First-principles data

HSE06 gives the (010) face of monoclinic Bi₃AsS₃ [P2₁/m] (slab thickness = 8.2 Å) a calculated minimum direct band gap of 1.053 eV.